DFT results

According to DFT-r2SCAN, Ga-doped Σ9 (221)[1$\bar{1}$0] symmetric tilt grain boundary of fcc Al (site of lowest segregation energy, one solute atom per 0.96 nm²) has a shortest Ga-Al distance from the solute of 2.65 angstrom and a Voronoi atomic volume of segregated Ga of 16.9 Å3.